DFT results

trigonal Rb2CuNiCl6 in P-3m1 by r2SCAN (remark: doubtful) → magnetic moment 0.30 μB per atom
monoclinic AgNiI4 in C2 by optB88-vdW → magnetic moment 0.00 μB per atom
orthorhombic MnCo5Ga6 in Cmmm, using the MnCo5Al6 cell parameters by optPBE-vdW → magnetic moment 0.04 μB per atom
hexagonal Fe5Si in P-62m, (0001)-plane biaxial strain: -0.5% by OFR2 → magnetic moment 0.81 μB per atom
hexagonal Ni7Ge in P-6m2, (0001)-plane biaxial strain: +3.6% by LDA → magnetic moment 0.28 μB per atom
orthorhombic MnFe2Al3 in Cmmm, at a pressure of 4 GPa by LDA → magnetic moment 0.48 μB per atom
UFe2Ge2 in I4/mmm by BEEF-vdW → magnetic moment 0.29 μB per atom
tetragonal Mn2FeInN in P4/mmm by LDA → magnetic moment 0.52 μB per atom
Cr3Sn in Pm-3n, on the lattice of Cr3Al by PBEsol → magnetic moment 0.00 μB per atom
monoclinic Cr3PtAu4 in P2/m by r2SCAN → magnetic moment 0.00 μB per atom
rhombohedral RaCrF6 in R-3m by PBEsol → magnetic moment 0.25 μB per atom
tetragonal TiCr2Ag9 in P4/mmm, using the TiCr2Pt9 cell parameters by r2SCAN → magnetic moment 0.92 μB per atom